Calculated properties

1. orthorhombic Ca3ZnO4 in Pmn2_1: r2SCAN ΔE(VB1–VB2) 0.00 eV
2. La4Ru2In5 in P2/m: r2SCAN maximum ρλ over the transport axes 28.0 ×10⁻¹⁶ Ω m²